DFT results

| crystal | symmetry | case | method | remark | result |
|---|---|---|---|---|---|
| CuPt-ordered GaAlAs₂ | #160 | - | DFT (PBE) | - | hole mass (harmonic mean over directions) 0.142 m_e |
| indium gallium selenide InGaSe₂ | #186 | - | r²SCAN+rVV10 | - | hole mass (harmonic mean over directions) 0.247 m_e |
| lead zirconium oxide PbZrO₃ | #38 | +1.6% biaxial strain in the (010) plane | DFT-LDA | - | hole mass (harmonic mean over directions) 0.582 m_e; energy relative to the unstrained cell 5.004 meV/atom; mean in-plane stress, positive in tension 3.489 GPa |
| rorisite (CaFCl) | #129 | +3.6% biaxial strain in the (100) plane | r2SCAN meta-GGA | doubtful | hole mass (harmonic mean over directions) 1.611 m_e |
| tungsten molybdenum selenide W₃MoSe₈ | #25 | -1.5% biaxial strain in the (010) plane | vdW-DF | - | hole mass (harmonic mean over directions) 0.935 m_e |
| Ge₃SO₆ | #63 | - | DFT-LDA | doubtful | hole mass (harmonic mean over directions) 2.999 m_e |
| Ag2PbO2 | C2/c | -3% biaxial strain in the (001) plane | DFT (PBE) | doubtful | hole mass (harmonic mean over directions) 1.034 m_e |
| sarcopside-type Ni₃P₂O₈ | - | at 9 GPa | DFT (PBEsol) | doubtful | hole mass (harmonic mean over directions) 1.851 m_e |
| Sn₄S₅Se₃ | #8 | -1% biaxial strain in the (001) plane | DFT (PBEsol) | doubtful | hole mass (harmonic mean over directions) 0.560 m_e |
| lead tin oxide PbSnO₃ | #155 | - | DFT (PBE) | - | hole mass (harmonic mean over directions) 1.033 m_e |
| yttrium lutetium fluoride YLuF₆ | #10 | - | optB88-vdW | doubtful | hole mass (harmonic mean over directions) 2.946 m_e |
| magnesium cadmium calcium selenide Mg₂CdCaSe₄ | #8 | +2% biaxial strain in the (001) plane | PBE+D3(BJ) | - | hole mass (harmonic mean over directions) 0.761 m_e |
| InCu7O4 | C2/m | +1.2% biaxial strain in the (001) plane | DFT (PBE) | - | hole mass (harmonic mean over directions) 1.395 m_e |
| Al₂TaNbN₄O₂ | #1 | - | DFT (PBE) | - | hole mass (harmonic mean over directions) 2.173 m_e |
| SnSi4C5 | P3m1 | - | DFT (PBEsol) | - | hole mass (harmonic mean over directions) 0.600 m_e |
| magnesium zinc oxide MgZn₅O₆ | #21 | +3% uniaxial strain along [001], other dimensions held | DFT (PBEsol) | - | hole mass (harmonic mean over directions) 0.490 m_e; energy relative to the unstrained cell 5.074 meV/atom; uniaxial stress, positive in tension 4.868 GPa |
| lutetium scandium zirconium oxide LuScZr₂O₇ | #74 | - | DFT (PBEsol) | doubtful | hole mass (harmonic mean over directions) 1.154 m_e |
| chlorargyrite (AgCl) | - | at 4 GPa | GFN1-xTB (tight binding) | doubtful | hole mass (harmonic mean over directions) 0.868 m_e |
| Sn₄SSe₃ | #6 | - | DFT-LDA | doubtful | hole mass (harmonic mean over directions) 0.224 m_e |
| zinc tin oxide ZnSn₃O₄ | #99 | - | DFT-LDA | - | hole mass (harmonic mean over directions) 0.955 m_e |
| Al₆P₃As₂Sb | #156 | - | rSCAN | - | hole mass (harmonic mean over directions) 0.293 m_e |
| GeSi₇ | #160 | +1.5% uniaxial strain along [0001] | GFN1-xTB (tight binding) | doubtful: the gap is so narrow that the bands may be inverted | hole mass (harmonic mean over directions) 0.293 m_e |
| yttrium oxide Y₂O₃ | #167 | +1.5% biaxial strain in the (0001) plane | DFT (PBE) | doubtful | hole mass (harmonic mean over directions) 2.294 m_e |
| CaBi2SnO6 | R-3 | - | RPBE | doubtful | hole mass (harmonic mean over directions) 3.704 m_e |